Calculated properties

With rev-vdW-DF2, we obtain for the decomposition of chemisorbed or physisorbed CH2OH to surface-bound CHOH and H on Ni/Si-terminated NiSi(111) (remark: not checked against measurements) a ΔE_rxn (species adsorbed separately) of 0.07 eV. With rev-vdW-DF2, we obtain for the reaction Al(CH3CH(CH2)CH3)2(EtCp)* → Al(CH3CH(CH2)CH3)2* + (EtCp)* on Al/Ir-terminated IrAl(110) (remark: this method puts whole depositions too far uphill) a ΔE_rxn (species adsorbed separately) of -0.14 eV. Calculations on POF3(ads) → PF3(ads) + O(ads) on Ir(111) with a preadsorbed PF3 density of 2.9 nm⁻² (periodic surface cell of 1.03 square nanometres) with RPBE//rev-vdW-DF2 (remark: not checked against measurements) yield a ΔE_rxn (species adsorbed separately) of -0.81 eV. Calculations on the Langmuir–Hinshelwood step AlH3* + RhCl3* → AlH3Cl* + RhCl2* on Rh(111) with rev-vdW-DF2 (remark: this method puts whole depositions too far uphill) yield a ΔE_rxn (species adsorbed separately) of -0.90 eV. With r2SCAN+rVV10, we obtain for the reaction O-[C4H12NSi]* + Hf(MeCp)2Me(OMe) → O-Hf(MeCp)2(OMe)* + [C4H12NSi]Me (Hf(MeCp)2Me(OMe) = methoxo(methyl)bis(methylcyclopentadienyl)hafnium) at a full inhibitor layer of bis(dimethylamino)dimethylsilane (bound by SiMe2(NMe2)2 + H* → SiC4H12N* + C2H7N; 2.1 per nm²), less one molecule per cell, on amorphous SiO2 film surface with an areal OH density of 4.1/nm² (1.45 nm² periodic slab model) (remark: not checked against measurements; one patch of a glass that a learned potential made; the reference layer relaxed to a lower form; the slab has a lower form) a ΔE_r for forming the adsorbed products from the non-interacting reactants of -0.06 eV and a reaction energy including product desorption, relative to the separated reactants of -0.27 eV. With r2SCAN+rVV10, we obtain for the reaction Cl* + H* → HCl(g) (recombinative desorption) at two neighbouring atoms of a step's edge (Si-Cl and Ge-H) on H-covered Si(001)-(2×1) with unrebonded SB step edges, apart from the reacting sites (4.73 nm² simulation cell) (remark: not checked against measurements; a state with two lone dangling bonds may have a lower, spin-polarized form; its electronic state is in doubt) a reaction energy to the separated products of 2.84 eV. Calculations on the reaction Ti(NMe2)4 → Ti(NMe2)3* + NMe2* (with further changes of bonds; Ti(NMe2)4 = tetrakis(dimethylamido)titanium) on Cu2O(100) with bridging OH at an areal density of 5.6/nm², standing in for copper's native oxide (1.43 nm² periodic slab model) with rev-vdW-DF2//r2SCAN+rVV10 (remark: not checked against measurements; other bonds change too) yield a ΔE_r for forming the adsorbed products from the non-interacting reactants of -1.71 eV. Calculations on the reaction Co(tmeda)Cl2* + AlCl2* → Co(tmeda)Cl* + AlCl3* on Al/Co-terminated CoAl(110) (tmeda: tetramethylethylenediamine) with RPBE//rev-vdW-DF2 (remark: this method puts whole depositions too far uphill; may include the slab's own magnetism) yield a ΔE_rxn (species adsorbed separately) of -0.55 eV. With r2SCAN+rVV10//rev-vdW-DF2, we obtain for the elementary step *SiH2F → *SiH2 + *F on the Si/Ti-terminated (131) facet of TiSi2 (C54 structure, a < b < c) (remark: not checked against measurements) a ΔE_rxn (species adsorbed separately) of -0.56 eV. With optB88-vdW//r2SCAN+rVV10, we obtain for the reaction Ru(EtCp)2 → C14H17Ru* + H* (by C-H scission; Ru(EtCp)2 = bis(ethylcyclopentadienyl)ruthenium) at a full inhibitor layer of 1,2-ethanedithiol (bound by ethanedithiol → C2H5S2* + ½ H2; 3.2 per nm²) on bare Ru(0001) (1.57 nm² cell) (remark: not checked against measurements; other bonds change too; the inhibitors move aside, over an unknown barrier) a ΔE_r for forming the adsorbed products from the non-interacting reactants of -0.03 eV. Calculations on the ligand transfer F* + Si(CH3)3(NMe2) → NMe2* + SiF(CH3)3, which hands NMe2 to a top Al atom (originally bonded to 3 O and 3 F) on fluorinated alpha-Al2O3(0001), 15.3 F/nm² (in-plane supercell area: 1.37 nm2) with RPBE//r2SCAN+rVV10 (remark: not checked against measurements; a surface atom is also pulled from its site) yield an energy of the adsorbed products relative to the separated reactants, before desorption of 1.69 eV. Calculations on the reaction MoO2Br2 → MoO2Br* + Br* on clean (111) surface of copper (0.88 nm² periodic slab model) with rev-vdW-DF2//r2SCAN+rVV10 (remark: not checked against measurements) yield a ΔE_r for forming the adsorbed products from the non-interacting reactants of -1.50 eV. With optB88-vdW//r2SCAN+rVV10, we obtain for the reaction Ru(tmm)(CO)3 → Ru(tmm)(CO)2* + CO (Ru(tmm)(CO)3 = tricarbonyl(trimethylenemethane)ruthenium) at a full inhibitor layer of (dimethylamino)trimethylsilane (bound by SiMe3(NMe2) + H* → SiC3H9* + C2H7N; 2.5 per nm²), less one molecule per cell, on amorphous HfO2 film surface with an areal OH density of 6.7/nm² (1.19 nm² periodic slab model) (remark: not checked against measurements; one patch of a glass that a learned potential made) a ΔE_r for forming the adsorbed products from the non-interacting reactants of 0.34 eV and a reaction energy including product desorption, relative to the separated reactants of 0.67 eV. Calculations on the reaction [C2H3O2]* + WF6 → F* + [C2H3O2]WF5* at a full inhibitor layer of acetic acid (bound by AcOH → C2H3O2* + ½ H2; 5.6 per nm²) on clean (100)-oriented TiN surface (1.78 nm² periodic slab model) with r2SCAN+rVV10 (remark: not checked against measurements) yield a ΔE_r for forming the adsorbed products from the non-interacting reactants of -0.78 eV. With RPBE//rev-vdW-DF2, we obtain for the step MoO(OH)* + H* → MoO* + H2O* on Mo3Si(110) with Si termination (remark: this method puts whole depositions too far uphill) a ΔE_rxn (species adsorbed separately) of 0.60 eV. Calculations on the CH3OH* + O* → CH3O* + OH* step on the (110) surface of W with r2SCAN+rVV10//rev-vdW-DF2 (remark: not checked against measurements) yield a ΔE_rxn (species adsorbed separately) of -0.26 eV.